RPBE predicts that trigonal Al2Cu [P-3m1] (+2.4% (0001) biaxial strain) (remark: doubtful) has an average band velocity magnitude at E_F of 9.856 10⁵ m/s.
PBE gives orthorhombic Sn2NTe [Pmm2] (remark: doubtful) an average band velocity magnitude at E_F of 6.977 10⁵ m/s.
PBEsol gives IrCo2Al [Immm] (-1% uniaxial strain along [100]) an average band velocity magnitude at E_F of 2.309 10⁵ m/s, a spin polarisation in the vicinity of the Fermi level of -50.93 %, a highest spin magnetic moment among all atomic sites of 1.527 Bohr magnetons, a strain energy per atom of 0.775 meV per atom and a σ_uniaxial (tensile > 0) of -2.254 GPa.
MS2 gives hexagonal InSn [P63/mmc] (remark: doubtful) an average band velocity magnitude at E_F of 11.05 10⁵ m/s.
r²SCAN gives cubic Ni3Si [Pm-3m] (+3.6% (111) biaxial strain, out-of-plane dimension fixed) an average band velocity magnitude at E_F of 1.646 10⁵ m/s.
PBEsol predicts that orthorhombic ZrAl2Sn [Pmm2] (remark: doubtful) has an average band velocity magnitude at E_F of 4.903 10⁵ m/s.
MS2 predicts that NiSc [Pm-3m] (+3% biaxial strain in the (001) plane) has an average band velocity magnitude at E_F of 5.756 10⁵ m/s.
PBE gives InAlSb2 [Cm] (remark: doubtful) an average band velocity magnitude at E_F of 8.370 10⁵ m/s.
LDA+SOC predicts that Ba2SbI [P4/mmm] (+1.6% biaxial strain in the (001) plane) has an average band velocity magnitude at E_F of 2.407 10⁵ m/s.
PBE predicts that RhMn [Pm-3m] (remark: doubtful) has an average band velocity magnitude at E_F of 3.622 10⁵ m/s.
PBE predicts that monoclinic TiNb3 [P2/m] (fixed HfNb3 cell) (remark: doubtful) has an average band velocity magnitude at E_F of 2.989 10⁵ m/s.
PBEsol gives orthorhombic InSbPAs [Pmm2] (-1.5% (010) biaxial strain) (remark: doubtful) an average band velocity magnitude at E_F of 6.748 10⁵ m/s.
PBE predicts that MnCoAlSi [F-43m] (+1.5% uniaxial strain along [111], other dimensions held) has an average band velocity magnitude at E_F of 3.039 10⁵ m/s, a strain energy per atom of 2.720 meV per atom and a σ_uniaxial (tensile > 0) of 5.020 GPa.
PBEsol predicts that orthorhombic IrCu3 [Pmm2] has an average band velocity magnitude at E_F of 3.809 10⁵ m/s, a VRH shear modulus G of 57.13 GPa, a Hill Young's modulus E_H of 157.2 GPa, a ν_H of 0.376, a longitudinal wave velocity of the polycrystalline aggregate of 4.700 km s⁻¹ and a polycrystalline transverse sound velocity of 2.098 km s⁻¹.
TPSS predicts that γ-TiH [P42/mmc] (-1.2% (001) biaxial strain) has an average band velocity magnitude at E_F of 2.629 10⁵ m/s.
r²SCAN gives tetragonal AgGaSn [I4mm] (remark: doubtful) an average band velocity magnitude at E_F of 11.60 10⁵ m/s.